Simulation summary

| Formula | Symmetry | Theory | Result |
|---|---|---|---|
| Ba2LaMoO6 | P21/c | r²SCAN+U | rms displacement along one axis at 0 K (Ba) 0.040 Å; rms displacement along one axis at 0 K (La) 0.032 Å; rms displacement along one axis at 0 K (Mo) 0.032 Å; rms displacement along one axis at 0 K (O) 0.067 Å |
| NiTe | R-3m | r²SCAN+rVV10 | rms displacement along one axis at 0 K (Ni) 0.045 Å; rms displacement along one axis at 0 K (Te) 0.038 Å |
| AgCr4Se8Zn | F-43m | r²SCAN | rms displacement along one axis at 0 K (Ag) 0.044 Å; rms displacement along one axis at 0 K (Zn) 0.048 Å; rms displacement along one axis at 0 K (Cr) 0.044 Å; rms displacement along one axis at 0 K (Se) 0.041 Å |
| MoO5P | Cc | r²SCAN+U | rms displacement along one axis at 0 K (Mo) 0.033 Å; rms displacement along one axis at 0 K (P) 0.039 Å; rms displacement along one axis at 0 K (O) 0.059 Å |